Task: estimate the HSE result for TlAgCd2Se4 (Cm).
Answer: computed least direct gap 0.09 eV